{"formula": "Ni7Co", "sg": "Fm-3m, no. 225", "xc": "DFT (r2SCAN)", "relative change in magnetic moment per unit volumetric strain, (dM/M)/(dV/V)": 0.48, "hydrostatic bulk modulus [GPa]": 217}
{"formula": "NiBa2O4", "sg": "I4/mmm, no. 139", "xc": "r²SCAN+U", "relative change in magnetic moment per unit volumetric strain, (dM/M)/(dV/V)": 1.51, "hydrostatic bulk modulus [GPa]": 93.6}
{"formula": "CuBaO2", "sg": "P4/mmm, no. 123", "experiment": "CuBaO2 (Im-3m): bulk modulus 114 GPa", "xc": "DFT (r2SCAN)", "relative change in magnetic moment per unit volumetric strain, (dM/M)/(dV/V)": 0.09, "hydrostatic bulk modulus [GPa]": 111}
{"formula": "ZrFe5Al7", "sg": "Imm2", "xc": "DFT (r2SCAN)", "relative change in magnetic moment per unit volumetric strain, (dM/M)/(dV/V)": 1.28, "hydrostatic bulk modulus [GPa]": 129}
{"formula": "Co4PrB", "sg": "P6/mmm, no. 191", "xc": "DFT (r2SCAN)", "remark": "4f moments left out", "relative change in magnetic moment per unit volumetric strain, (dM/M)/(dV/V)": 1.46, "hydrostatic bulk modulus [GPa]": 149}
{"formula": "PdNi2S4", "sg": "Fd-3m, no. 227", "xc": "DFT (r2SCAN)", "relative change in magnetic moment per unit volumetric strain, (dM/M)/(dV/V)": 8.14, "hydrostatic bulk modulus [GPa]": 120}
{"formula": "Fe8VHf3", "sg": "R3m, no. 160", "xc": "DFT (r2SCAN)", "relative change in magnetic moment per unit volumetric strain, (dM/M)/(dV/V)": 1.09, "hydrostatic bulk modulus [GPa]": 152}
{"formula": "Cr4MgS8", "sg": "R-3m, no. 166", "xc": "DFT (r2SCAN)", "relative change in magnetic moment per unit volumetric strain, (dM/M)/(dV/V)": 0.52, "hydrostatic bulk modulus [GPa]": 60.2}
{"formula": "Bi2Fe", "sg": "I4/mcm, no. 140", "xc": "DFT (r2SCAN)", "relative change in magnetic moment per unit volumetric strain, (dM/M)/(dV/V)": 0.54, "hydrostatic bulk modulus [GPa]": 64.1}
{"formula": "BiAg2Ca5", "sg": "I4/mcm, no. 140", "xc": "DFT (r2SCAN)", "relative change in magnetic moment per unit volumetric strain, (dM/M)/(dV/V)": -0.64, "hydrostatic bulk modulus [GPa]": 32.0}
{"formula": "MnCo", "sg": "Pm-3m", "xc": "DFT (r2SCAN)", "relative change in magnetic moment per unit volumetric strain, (dM/M)/(dV/V)": 0.26, "hydrostatic bulk modulus [GPa]": 204}
{"formula": "NaHoNiWO6", "sg": "P21", "xc": "r²SCAN+U", "remark": "4f moments left out", "relative change in magnetic moment per unit volumetric strain, (dM/M)/(dV/V)": 0.01, "hydrostatic bulk modulus [GPa]": 152}